First-principles data

At the r²SCAN+U level, Tl2PbNpF8 (space group I-4m2) shows a spontaneous magnetization of 0.16 T.